DFT results

W(NtBu)2(NMe2)2 adsorbed on Mo(110), with half a layer of O in threefold hollows (2×1), molecular adsorption, coverage 0.55 nm⁻²
functional: rev-vdW-DF2
shortest interfacial W-O bond, adsorbate W to substrate O: 2.25 Å